DFT results

* orthorhombic CsGeI₂Br (Pmm2): PBE volume per atom 40.7 Å³/atom
* rhombohedral Gd₂Fe₁₅Pt₂B₃ (R3̄m): PBE+U volume per atom 12.8 Å³/atom
* ilmenite NaBiO₃, under 3 GPa pressure: PBEsol calculated min. direct gap 1.312 eV
* monoclinic YSc₄GaN₆ (Cm), (100)-plane biaxial strain: +1%: r²SCAN distance from N to its farthest first-shell neighbor 2.615 Å, relative change in the (100) interplanar spacing -0.429 %
* rhombohedral InGa₄N₅ (R3m), (0001)-plane biaxial strain: +1.5%: GFN1-xTB (tight binding) volume per atom 14.0 Å³/atom
* tetragonal HfGeO₄ (P4̄m2): GW (G₀W₀@LDA) calculated bandgap energy 2.11 eV
* tetragonal Li₄PbSe₂I₂ (P4/mmm): PBE+D3 elastic stiffness constant C13 17.19 GPa, elastic stiffness constant C33 35.92 GPa, elastic stiffness constant C44 8.62 GPa, Poisson's ratio from the Hill-averaged bulk and shear moduli 0.307, longitudinal wave speed c_L in a polycrystal 3.054 km/s, polycrystalline shear wave velocity 1.611 km/s
* tetragonal ZrGeO₄ (P4̄m2): PBE (remark: doubtful: it includes the strain energy of another functional's geometry) formation enthalpy -2.28 eV per atom
* cubic FeCoAgPb (F4̄3m): CHGNet 0.3.0 (machine-learned potential) volume per atom 16.8 Å³/atom
* AuNiPdSn (P3m1), +2.4% biaxial strain in the (11-20) plane: PBE volume per atom 18.8 Å³/atom
* orthorhombic Ag₄Bi (Ccce): MACE-MPA-0 (machine-learned potential) lowest zone-centre optic mode frequency (negative when imaginary) -48.01 cm^-1
* SnIn2Te4 (R-3m): LDA volume per atom 29.9 Å³/atom